Formula	Space group	Method	Result
RbBa2Os3O12	R-3m	DFT (r2SCAN)	states at the Fermi level 0.10 per eV per atom
TlAsS2O8	R-3	DFT (r2SCAN)	calculated least direct gap 4.39 eV; calculated band gap with spin-orbit coupling 4.22 eV
Ni$_{3}$Sc$_{2}$	#71	DFT (r2SCAN)	resistivity times mean free path along worst axis 15.4 ×10⁻¹⁶ Ω m²
MnPS4	P-1	r2SCAN+rVV10	electron mass (at 20° from a) 0.45 m_e; electron mass (at 19° from [111]) 0.81 m_e; electron mass (at 23° from [01−1]) 5.2 m_e
BrCs$_{3}$Mo$_{2}$O$_{7}$	#194	DFT (r2SCAN)	nearest neighbours (Mo–O) 1.74 Å; nearest neighbours (Cs–O) 3.14 Å; nearest neighbours (Cs–Br) 3.46 Å
Cl$_{6}$FrTa	#15	r2SCAN+rVV10	electron effective mass 4.00 m_e
Sr3Ag2Sn4	C2/m	DFT (r2SCAN)	mean interband ε2 from 800 to 2500 nm 16
GaLaMg	#189	DFT (r2SCAN)	mean Bader charge (La) 1.24 e; mean Bader charge (Mg) 1.25 e; mean Bader charge (Ga) -2.49 e
Ca$_{2}$H$_{8}$U	#71	DFT (r2SCAN)	magnetic moment 0.00 μB/atom
CTa$_{3}$V$_{3}$	#227	DFT (r2SCAN)	calculated band gap with spin-orbit coupling 0.00 eV
CdO$_{4}$Rb$_{2}$Zn$_{2}$	#12	r2SCAN shifted to the HSE06 gap	refractive index at long wavelengths 1.88; electronic permittivity 3.55; refractive index at 589 nm 1.94; birefringence at long wavelengths 0.071; birefringence at 589 nm 0.086; onset of direct absorption at 1 per μm 3.22 eV
BaNa$_{2}$Se$_{4}$Ti	#121	r2SCAN+rVV10	nearest neighbours (Ti–Se) 2.39 Å; nearest neighbours (Na–Se) 2.81 Å; nearest neighbours (Ba–Se) 3.42 Å
CoTi3S6	P-31c	DFT (r2SCAN)	states at the Fermi level per eV per atom of its element (Co 3d) 0.33; states at the Fermi level per eV per atom of its element (Ti 3d) 0.93; states at the Fermi level per eV per atom of its element (S 3p) 0.087
Sn$_{2}$Zr	#70	DFT (r2SCAN)	mean interband ε2 from 800 to 2500 nm 30
YNi4As	Cmmm	DFT (r2SCAN)	resistivity times mean free path along worst axis 13.1 ×10⁻¹⁶ Ω m²
Ge3As2Te6	R3m	r2SCAN+rVV10	electrons per atom (filled shells, As 4p) 3.1; band centre from the Fermi level (filled shells, As 4p) -4.37 eV; electrons per atom (filled shells, Te 5s) 1.8; band centre from the Fermi level (filled shells, Te 5s) -11.58 eV; electrons per atom (filled shells, Te 5p) 4.0; band centre from the Fermi level (filled shells, Te 5p) -3.27 eV
Al$_{2}$IrMn	#139	DFT (r2SCAN)	unscreened plasma energy of free electrons 3.94 eV; least unscreened plasma energy over polarisations 3.59 eV; lowest plasmon 20.19 eV; sunlight absorbed by an opaque piece 47 %; daylight through a 10 nm film 20 %; width of hyperbolic range 0.00 eV
BaPt4Zn6	P-6m2	DFT (r2SCAN)	reflectance (450 nm) 60 %; reflectance (550 nm) 65 %; reflectance (633 nm) 69 %; reflectance (650 nm) 69 %
C$_{4}$H$_{13}$Na$_{5}$O$_{16}$P$_{2}$	#15	r2SCAN+rVV10	shear modulus 16.5 GPa; Young's modulus 43.5 GPa; Poisson ratio 0.31; density 2.10 g/cm³; hydrostatic bulk modulus 38.8 GPa; universal anisotropy index 1.7
La4AsP3	Cmmm	r2SCAN+rVV10	states at the Fermi level 0.017 per eV per atom
As$_{3}$CSc$_{8}$Te$_{4}$	#166	DFT (r2SCAN)	states at the Fermi level 0.45 per eV per atom
Au$_{2}$Mg$_{2}$Sr	#139	DFT (r2SCAN)	reflectance (450 nm) 71 %; reflectance (550 nm) 75 %; reflectance (633 nm) 70 %; reflectance (650 nm) 69 %
CaLi$_{2}$PuS$_{4}$	#119	DFT (r2SCAN)	field gradient Vzz (Ca) 0.74 ×10²¹ V/m²; field gradient's asymmetry (Ca) 0.35; quadrupole coupling size (Ca) 0.734 MHz; highest NQR line (Ca) 0.155 MHz
C30H30N4O8	P-1	r2SCAN+rVV10	formation energy -0.28 eV/atom
Ir$_{2}$La$_{6}$NiRh	#146	DFT (r2SCAN)	interband ε2 (3 eV) 16; interband ε2 (5 eV) 7.0
Cu$_{2}$LaO$_{7}$Ra$_{2}$Tl	#25	DFT (r2SCAN)	formation energy -1.97 eV/atom
Na2NpO3	C2/m	r2SCAN shifted to the HSE06 gap	refractive index at long wavelengths 1.85; electronic permittivity 3.42; refractive index at 589 nm 1.89; birefringence at long wavelengths 0.145; birefringence at 589 nm 0.179; Abbe number 22
Bi	#65	r2SCAN+rVV10	permittivity at 633 nm (ε1) -35; permittivity at 633 nm (ε2) 4.8
B$_{6}$BaNi$_{12}$	#166	DFT (r2SCAN)	interband ε2 (3 eV) 11; interband ε2 (5 eV) 6.7
CdIO$_{2}$Sb	#11	DFT (r2SCAN)	electrons per atom (filled shells, O 2p) 5.1; band centre from the valence band top (filled shells, O 2p) -3.93 eV; electrons per atom (filled shells, I 5p) 5.5; band centre from the valence band top (filled shells, I 5p) -2.19 eV
quadruple perovskite Cu$_{3}$Fe$_{4}$HoO$_{12}$	-	r2SCAN+U	electron effective mass 13.00 m_e
AgBiI$_{4}$O$_{12}$	#9	r2SCAN+rVV10	mean Bader charge (Ag) 0.76 e; mean Bader charge (Bi) 2.16 e; mean Bader charge (I) 2.69 e; mean Bader charge (O) -1.14 e